DFT results

| Crystal | System | Theory | Remark | Quadrupole coupling C_Q of ⁷¹Ga [MHz] |
|---|---|---|---|---|
| a-InGaZnO4 | Ga atom (bonded to 4 O; 1.70 Å from the defect) at an O vacancy (charge 0; the missing O was bonded to 2 Ga and 1 Zn; nearest metals Ga at 1.6 Å, Zn at 1.6 Å, Ga at 1.7 Å, Zn at 3.1 Å and In at 3.3 Å) | HSE06 on r2SCAN geometries | such values missed their lab check; a learned potential made the glass; the sign means little, as η is near 1 | -18.1 |